formula, case, method, remark, minimum S–O bond length [angstrom], maximum bond distance r_max(S–O) [angstrom], r(S-C) [angstrom], height above the topmost non-hydrogen atom of the adsorbate-free surface [angstrom]
pristine Co(0001), "S atom (bonded to 3 O and C) of intact adsorbed MeSO3H, coverage 1.19 per nm²", r²SCAN+rVV10, "at best metastable, as a reacted form is lower", 1.42, 1.57, 1.76, 3.4